Calculated properties

Q: What does r2SCAN meta-GGA give for TaCa2Te4 in No. 55?
A: The theoretical lowest direct bandgap is 0.60 eV.